Crystal	Space group	Case	experiment	Theory	Result
Pd	Im-3m	no spin	Pd (fcc, Fm-3m): density = 11.97 g/cm³, cohesive energy = 3.89 eV per atom	r2SCAN	density 11.75 g/cm³; cohesive energy 4.05 eV/atom; states at Fermi level 1.234 per eV per atom
PtZr8Ge7O32	C2, No. 5	-	-	HSE06	computed band gap 3.41 eV
GdGa3	P63/mmc	(10-11) surface	-	r2SCAN	work function 4.13 eV
Gd7TmGa8O24	Cm, No. 8	-	-	r2SCAN	formation energy -2.95 eV per atom